When the (112̄0) face of trigonal Co₄NiCu intermetallic (P3m1, No. 156) (6.1 Å thick film) is calculated with DFT-HSE06 (remark: doubtful: the run may have ended in a false, metastable or unconverged electronic or spin state), the net moment is 1.43 μB/atom.

When SrYPb6 (Fm-3m) is calculated with OFR2, the volume is 28.9 Å³/atom.

We ran vdW-DF2 on the (110) face of tetragonal Y₄Ag₃Zn intermetallic (P4/mmm, No. 123) (12.6 Å thick film) and found that its density of states within about 0.2 eV of the Fermi level is 0.956 states/eV per atom.

We ran DFT-PBEsol on an arsenic substitutional on sulfur (site 1 of 3) in tetragonal indium(III) sulfide (1 out of 24) (remark: doubtful) and found that its net spin moment of the cell is 0.333 μB and its largest spin moment on one atom is 0.107 μB.

We ran PBEsol+D3(BJ) on triclinic Mg₅Zn₇Ge₆O₂₄ (P1, No. 1) (remark: doubtful: it includes the strain energy of another functional's geometry) and found that its energy of mixing from Zn2GeO4 and Mg2GeO4 in the R-3 structure is -3.542 meV/atom.

We ran DFT (LDA) on a phosphorus substitutional on oxygen in rhombohedral calcium tin oxide (R3̄, No. 148) (1 out of 24) and found that its net spin moment of the cell is 1 μB and its largest spin moment on one atom is 0.328 μB.

When cubic Ti₃Cu₂O (titanium copper oxide) (P4₁32, No. 213) is calculated with r²SCAN+rVV10, the density of states within about 0.4 eV of the Fermi level is 0.905 states/eV per atom.

We ran PBEsol+DMFT on a neutral chromium antisite on the aluminum site (next to 11 Al and 1 Cr) in tetragonal CrAl₈ intermetallic (I4/mmm, No. 139) (27-atom supercell) and found that its largest lasting moment of a d shell in the paramagnet is 2.717 μB and its largest instantaneous moment of a d shell is 3.165 μB.

When AcAt3 (P63/m) is calculated with DFT-PBEsol, the hole mass (harmonic mean over directions) is 0.415 m_e, the shear modulus (Hill average) is 11.14 GPa, the Young's modulus (Hill average) is 28.64 GPa, the elastic constant C11 is 31.66 GPa and the elastic constant C12 is 11.87 GPa.

When hexagonal V₃WB₈ (vanadium tungsten boride) (P6/mmm, No. 191) is calculated with DFT-HSE06 (remark: doubtful: it includes the strain energy of another functional's geometry), the energy of formation is -0.62 eV/atom.

When a gadolinium substitutional on molybdenum (12-fold site) in tetragonal Mo₃B₂ (molybdenum boride) (P4/mbm, No. 127) (1 out of 18) is calculated with DFT-PBEsol, the substitution energy is 2.57 eV.

When Co5NiAgCu (P2) is calculated with DFT-r2SCAN, the lattice constant a is 4.314 Å, the lattice constant b is 5.245 Å and the lattice constant c is 4.317 Å.